Simulation summary

1. CdInMgSnSr [C2, no. 5]: DFT (PBEsol) ρ 5.661 g/cc, average distance from each atom to its closest neighbor 2.977 Å, mean bond length at the Mg site for 4-fold coordination 2.890 Å, mean bond length at the Cd site for 4-fold coordination 2.890 Å
2. In2LiPS2 [I-4m2, no. 119]: r2SCAN meta-GGA ρ 3.870 g/cc, average distance from each atom to its closest neighbor 2.473 Å, cell length a 4.072 Å, cell length c 17.16 Å, average P-site bond length (4 nearest neighbors) 2.530 Å